DFT results

[r2SCAN+rVV10] Bi2S3 (bismuth sulphide) (space group Pnma), (100) face: semilocal electron affinity = 4.25 eV, semilocal ionisation energy = 5.76 eV
[r²SCAN] Na2MgSiO4 (space group Pc), (010) face (remark: about 0.4 eV less on a face of like energy): semilocal electron affinity = 1.24 eV, semilocal ionisation energy = 5.80 eV